Simulation summary

Crystal & Symmetry & Case & Theory & Remark & Result \\
\hline
tetragonal Tl$_{2}$TeCl$_{4}$Br$_{2}$ & I4/mmm, #139 & - & OFR2 & - & mean atomic volume 29.1 Å³/atom \\
orthorhombic perovskite lead zirconate & Pbam, #55 & - & evGW0@r2SCAN & - & computed bandgap 3.81 eV \\
rhombohedral CeNF & R$\bar{3}$m, #166 & - & HSE06 & - & B$_{0}$ 131 GPa \\
cubic Rh$_{3}$V & Pm$\bar{3}$m, #221 & -1.6% biaxial strain parallel to (001) & HSE06 & - & computed bandgap 0.00 eV \\
trigonal TiZr$_{2}$Se$_{3}$Te$_{3}$ & P3m1, #156 & under 1.5 GPa & r2SCAN+D3(BJ) & - & change in cell volume -4.344 % \\
MnP-type molybdenum monoarsenide & - & +1.5% axial strain along [010] at fixed cross-section & vdW-DF3-opt1 & - & DOS near E$_{F}$ (about ±0.2 eV) 0.612 states/eV per atom \\
C36H22Br3N10 & P-1 & - & rVV10 & doubtful & wavenumber of the lowest-lying optical phonon at the Brillouin zone centre (negative if imaginary) 28.09 cm-1 \\
hexagonal GaCaAsO & P6$_{3}$mc, #186 & - & r2SCAN+D4 & - & hole effective mass (harmonic mean over directions) 0.238 m₀ \\
monoclinic Co$_{8}$AgNiPt$_{2}$ & P2/m, #10 & - & GGA-PBEsol & - & DOS near E$_{F}$ (about ±0.4 eV) 1.090 states/eV per atom; spin polarization ratio near the Fermi energy -63.43 %; largest atomic spin magnetic moment 1.769 μ_B \\
NbW2Mo3Co7 & R3m & -3.6% biaxial strain in the (0001) plane, other dimensions held & r²SCAN & - & magnetic moment per atom 0.28 μB/atom \\
tetragonal vanadyl arsenate & P4/nmm, #129 & - & r2SCAN+D3(BJ) & - & hole effective mass (harmonic mean over directions) 1.705 m₀; median of the optical transition energies 6.178 eV \\
orthorhombic PbPd$_{7}$Sb$_{2}$ & Fmmm, #69 & - & GGA-PBEsol & doubtful: it relaxed to a cell whose proportions differ from the given one's by over 8% & ΔE$_{f}$ -0.35 eV/atom \\